Computed values

amorphous ternary oxide containing indium and gallium in a mole ratio of 3 to 1, O atom (bonded to 4 In at 2.06 to 2.32 Å), no defects, quench #2; HSE06 on r2SCAN geometries (remark: such values missed their lab check; a learned potential made the glass); nuclear quadrupole coupling constant C_Q of ¹⁷O: 1.76 MHz
ZB InP, (N_{P} + V_{P}) complex, charge +3, Cs symmetry, atom: the defect's N, with 4 In as neighbours; DFT (r2SCAN); highest single-atom vibrational wavenumber with all other atoms frozen: 489 1/cm; ν̃_E (intermediate-stiffness axis, all other atoms fixed): 426 1/cm; Einstein-oscillator wavenumber ν̃_E for one atom vibrating along its axis of smallest force constant in an otherwise rigid lattice: 383 1/cm
O-site N dopant in amorphous InGaZnO (In/Ga/Zn = 1/4/1), O site originally coordinated by two Zn (1.96, 1.98 Å), Ga (2.02 Å) and In (2.17 Å), E_F at the CBM, referenced to ½N2 and ½O2; DD-PBE0 (remark: a learned potential made the glass; not checked against measurements, and a related check on crystals missed; one site in one model; includes a lasting rearrangement of the glass); formation energy in charge state +1: 6.05 eV
(001)-oriented freestanding β-Ga2O3 (C2/m) film 3 cation layers thick, bare slab, Miller indices for a 12.2 × 3.0 × 5.8 Å cell; r2SCAN+rVV10 (remark: not checked against measurements; it may have no barrier to the lower form; only metastable); mean M–(μ_2-O) bond distance on the face with the lower vacuum energy level: 1.83 Å; average Bader charge of 2-fold cation-coordinated oxygen at the lower-vacuum-level surface: -1.24 e; mean M–(μ_3-O) bond distance on the face with the lower vacuum energy level: 1.93 Å; average Bader charge of 3-fold cation-coordinated oxygen at the lower-vacuum-level surface: -1.23 e; mean M–(μ_4-O) bond distance on the face with the lower vacuum energy level: 2.00 Å; average Bader charge of 4-fold cation-coordinated oxygen at the lower-vacuum-level surface: -1.28 e
gas-phase dissociation SnH3(NHMe) → SnH3 + NHMe; r2SCAN-D4//ωB97X-D3(BJ) (remark: not checked against measurements); bond strength (BDE, 0 K): 2.54 eV
the reaction SiI2CH3* → SiICH3* + I* on Si-terminated tetragonal MoSi2(112); optB88-vdW//rev-vdW-DF2 (remark: the same calculation in rev-vdW-DF2 missed its lab check); activation energy from the adsorbed reactant: 0.43 eV
amorphous Si3N4 with 4.3 NH2 and 4.3 NH per nm², reaction BuNH2 → C4H10N* + H* (by N-H scission, opening one of the surface's Si-N bonds; BuNH2 = butylamine), 1.16 nm² cell; r2SCAN+rVV10 (remark: one patch of a glass that a learned potential made; the slab has a lower form); H–N separation at the saddle point for the bond that forms: 1.66 Å; N–Si separation at the saddle point for the bond that forms: 1.90 Å; N–H separation at the saddle point for the bond that breaks: 1.07 Å; N–Si separation at the saddle point for the bond that breaks: 2.63 Å; lower bound on the saddle-point imaginary frequency: 269 1/cm
(100) slab in vacuum with 6 cation layers cleaved from bulk θ-Al2O3 (space group C2/m), 2 HF adsorbed per side per 33 Å², (2×1) surface unit cell, indices of the 11.8 × 2.9 × 5.6 Å bulk cell; LDA on r2SCAN+rVV10 geometries (remark: not checked against measurements); surface energy σ (mean of both faces, relative to the crystal and free HF at 0 K): -0.5 J m⁻²; 0 K formation energy E_f relative to bulk corundum (R-3c) and HF(g): 45.9 meV per cation; energy of the crystal that it was cut from relative to the bulk α (corundum, R-3c) phase: 127.8 meV per cation; adsorption energy per HF relative to the bare film (negative if favorable): -1.420 eV
amorphous In-Ga-Zn oxide (In:Ga:Zn = 3:1:1), Ga atom (bonded to 4 O; 3.14 Å from the defect) at interstitial H (charge -1; as H on metal; nearest metals In at 1.8 Å, Ga at 1.8 Å, In at 3.1 Å, Ga at 3.1 Å and In at 3.4 Å); DFT (r2SCAN) (remark: such values missed their lab check; a learned potential made the glass; usually not the lowest form at this charge; the sign means little, as η is near 1); ⁷¹Ga NMR quadrupolar coupling parameter C_Q: -8.9 MHz; asymmetry parameter η of the electric field gradient tensor: 0.91
Al3Ti (110) [I4/mmm], D022 structure, 16.2 Å slab, relaxed in the 1×1 cell, cut between atomic planes 1.35 Å apart, with Al outermost on one side and Ti and Al on the other, on the side cut with Al outermost, for the Al atom 1.08 Å below the outermost atom; DFT (r2SCAN) (remark: may depend on the slab's thickness; r2SCAN probably overstates the clean faces' magnetism); atomic displacement along the outward surface normal from the bulk-truncated position: 0.18 Å; magnitude of the lateral shift from the unrelaxed bulk position: 0.00 Å; Bader charge: -0.09 e; closest Al-Ti contact: 2.706 Å
hydroxylated m-ZrO2(-111) with 4.5 bridging OH/nm², reaction C4H9S* + H2 → BuSH + H* at a full inhibitor layer of butanethiol (bound by BuSH + OH* → C4H9S* + H2O; 3.0 per nm²), 1.33 nm² of surface per supercell; rev-vdW-DF2//r2SCAN+rVV10 (remark: r2SCAN+rVV10 missed its lab check on layers' densities and losses; a higher saddle may lie on the way; the reference surface relaxed to a lower form; the surface rearranged as it relaxed); activation barrier from the adsorbed state: 0.85 eV; energy of the transition state with respect to the separated reactants: 0.79 eV
gas-phase reaction GeCpCl3 → GeCpCl2 + Cl; a collision-limit estimate on ωB97M(2)//PBE0-D3(BJ) (remark: not checked against measurements); log10 k_∞ (s⁻¹), upper bound, 200 °C: -25.3; log10 k_∞ (s⁻¹), upper bound, 300 °C: -17.9; log10 k_∞ (s⁻¹), upper bound, 400 °C: -12.6
amorphous indium gallium zinc oxide with an atomic ratio of In:Ga:Zn = 2:1:1, O atom (bonded to 2 In and 1 Ga at 1.86 to 2.08 Å), no defects, quench #1; HSE06 on r2SCAN geometries (remark: such values missed their lab check; a learned potential made the glass); nuclear quadrupole coupling constant C_Q of ¹⁷O: 4.62 MHz
amorphous HfO2 film surface carrying 6.7 fluorine atoms per nm², reaction HfCl2* + F* + SiCl4(g) → HfCl3* + SiFCl3(g) at a top Hf atom (originally bonded to 5 F and 1 O), periodic surface cell, 1.19 nm² in area; ωB97M-V//r2SCAN+rVV10 (remark: not checked against measurements; a state may be metastable; one patch of a glass that a learned potential made; the surface is metastable, as it has a lower form); reaction energy of the ligand's uptake: -0.27 eV
calcium-doped wurtzite ZnO (8.33% of cation sites), (0001) film, -3% epitaxial strain, one Zn44Ca4O48 SQS supercell, single-domain state; r2SCAN+rVV10 (remark: not checked against measurements); C11: 199 GPa; C12: 134 GPa; C13: 127 GPa; C33: 254 GPa; C44: 26 GPa
tetragonal (P42/nmc) Hf0.5Zr0.5O2 with Al on 12.5% of the cation sites, Ce on 6.25% of the cation sites and compensating vacancies on 3.12% of the O sites, stress-free, one quasi-random Hf13Zr13Al4Ce2O62 cell; r2SCAN+rVV10 (remark: the tetragonal cell is distorted, and is tetragonal only on average); effective coordination number of Ce: 7.4; average bond length l_av of Ce: 2.307 Å; effective coordination number of O: 3.0; average bond length l_av of O: 2.087 Å
(Al, F) co-doped rutile TiO2 with 2 Al replacing Ti and 2 F replacing O in 8 formula units, most stable configuration found, fully relaxed cell, monoclinic Cm, parent rutile axes with a ≤ b, monodomain, constant strain, T = 0 K; DFT (PBEsol) (remark: the same calculation in r2SCAN+rVV10 missed its lab check; undoped rutile TiO2 comes out much too soft); smallest principal component of the static permittivity tensor: 37.7; intermediate principal static dielectric constant: 51.8; highest principal value of the static permittivity tensor: 78.8
splitting of chemisorbed CH3F into adsorbed CH3 and a fluorine adatom on Si-terminated CoSi2(111); r2SCAN+rVV10//rev-vdW-DF2 (remark: the same calculation in rev-vdW-DF2 missed its lab check; only an estimate, as no saddle converged); activation energy from the adsorbed reactant: 0.19 eV; transition-state energy relative to the gas-phase reactant: -0.01 eV
solid C14H42Si7 (SMILES C[Si](C)(C)[Si]1([Si](C)(C)C)[Si](C)(C)[Si](C)(C)[Si](C)(C)[Si]1(C)C), molecular crystal, space group C2, 2 formula units per primitive cell; r2SCAN-D4//rev-vdW-DF2 (remark: the same calculation in rev-vdW-DF2 missed its lab check on differences between like compounds); static sublimation energy without vibrational contributions: 104.0 kJ/mol; Δ_subH at 298 K (approximated by static Δ_subE − 2RT): 99.0 kJ/mol; static sublimation energy (D4 dispersion term only): 80.4 kJ/mol
Co(CO)3(NO) on (1×1)-H/Ru(0001), H at fcc sites, associative (non-dissociative) adsorption at 0.99 nm⁻²; vdW-DF2 (remark: not checked against measurements; at best metastable, as a reacted form is lower in r2SCAN+rVV10); E_ad (negative values indicate attraction to the surface): -0.39 eV
BuPO3H2 adsorbed on Mo(110), with half a layer of O in threefold hollows (2×1), associative (non-dissociative) adsorption at 0.55 nm⁻²; r2SCAN+rVV10 (remark: at best metastable, as a reacted form is lower in r2SCAN+rVV10); shortest O(adsorbate)-Mo(surface) bond length: 2.18 Å; shortest H···O hydrogen-bond distance in O-H···O, adsorbate as donor: 1.61 Å; largest Δd(P-O) on adsorption: 0.088 Å; largest Δd(O-H) on adsorption: 0.054 Å; largest Δd(P-C) on adsorption: -0.014 Å
the gas-phase dissociative electron attachment e⁻ + TaCl5(SMe2) → TaCl5⁻ + Me2S; ωB97M-V//ωB97X-D3(BJ) (remark: not checked against measurements); thermodynamic threshold energy at 0 K: -1.79 eV
SiC-capped bcc Mo(211), thin cap generated by melt-quench, layer coverage 44 nm⁻², mean over 2 configurations, surface supercell area 146 Å²; LAK + Boltzmann transport (remark: the same calculation in r2SCAN missed its lab check; a learned potential made the layer); complement of the specularity parameter, 1 - p (0 for specular scattering): 0.727; thickness-normalized surface resistivity contribution, Δρ·t per surface, thick film, current-direction average: 8.62 μΩ cm nm; dρ/d(1/t) per surface in the thick-film limit, J ∥ [1-1-1]: 7.36 μΩ cm nm; dρ/d(1/t) per surface in the thick-film limit, J ∥ [01-1]: 9.89 μΩ cm nm
gaseous Cu(dmp)2, dmp: 3-dimethylaminopropyl; ωB97M-V//PBE0-D3(BJ); spin multiplicity of the ground state: 2
[Ti(OH)2(H2O)4]⁺ in aqueous solution, geometry: octahedral, multiplicity: 2; ωB97M-V/SMD//B3LYP-D4 with no outer waters; IAO partial charge of Ti: 1.36 e; average net charge per OH⁻ ligand from IAO population analysis: -0.50 e; mean IAO partial charge on the H₂O ligands: 0.16 e; net atomic charge of the most positive H from IAO population analysis: 0.440 e; Ti spin population: 1.01
Ge(100)-(2×1):H with one H bonded to each Ge of every dimer, band of the rock of CH2 bonded to C and N (mixed with the rock of CH3 bonded to C; the lower in wavenumber of 2 such; 2 modes per cell) at the reacting site after the step Ge-H* + Hf(NEtMe)4 → Ge-Hf(NEtMe)3* + HNEtMe, computational cell 1.3 nm² in area; DFT (PBEsol) (remark: not checked against measurements; the product may have lower forms); IR band intensity per simulation cell (electric field along the surface normal): 0.5 km/mol
free-standing wz-ZnO(0001) (bulk space group P6_3mc, thickness of 2 cation layers), (2×2) surface cell of 36 Å², F⁻ added to the positive face and H⁺ to the negative face, 2 of each; r2SCAN+rVV10 (remark: not checked against measurements); effective coordination number CN_eff for cation plane 1, starting from the surface with positive polarization charge: 4.3; effective coordination number CN_eff for cation plane 2, starting from the surface with positive polarization charge: 3.8
[Zn(SO4)2(H2O)4]²⁻(aq), octahedral, singlet, ligand bound by 2 sulfuryl O; ligand, in any protonation state: sulfate; ωB97M-V/SMD//B3LYP-D4 with no outer waters; IAO partial charge of Zn: 1.55 e; average IAO charge per SO4 ligand: -1.73 e; mean IAO partial charge on the H₂O ligands: -0.02 e; net atomic charge of the most positive H from IAO population analysis: 0.421 e
4H-SiC, N_{i} center, 4H polytype, charge 0, spin 1/2, about Cs symmetry, nucleus: C with 4 Si at 1.84 to 1.89 Å, 3.83 Å from the atom with the most spin; r2SCAN on HSE06 geometries; net unpaired spin inside the atomic Voronoi polyhedron: 0.016 electrons
H-terminated Si(001)-(2×1), band of the scissor of SiH2 bonded to two Si (one mode per cell) at the reacting site before the step H* + H* → H2(g) (with both atoms from the first of two neighbouring top atoms that aren't dimerised (SiH-H and GeH-H); each site atom also has an outer H), computational cell 2.4 nm² in area; r2SCAN+rVV10 (remark: not checked against measurements; this method's intensities are noisy on Si and Ge, and weak ones by twofold or more); IR band intensity per simulation cell (electric field along the surface normal): 14 km/mol
reaction Co(CO)(NO)(g) + e⁻ → Co(CO)⁺(g) + NO⁻(g) + e⁻; ωB97M-V//ωB97X-D3(BJ) (remark: not checked against measurements; unsure, as CCSD(T) disagrees; spin-contaminated); thermodynamic threshold energy at 0 K: 8.40 eV
the (22-45)[1-100] symmetric tilt grain boundary in hcp Zr; r2SCAN + Landauer transport (remark: this method missed its lab check; may depend on the cell's size); RA product: 3.48 fΩ m²; R̄: 64.7 %; Landauer conductance divided by cross-sectional area: 0.1861 ×10¹⁵ S/m²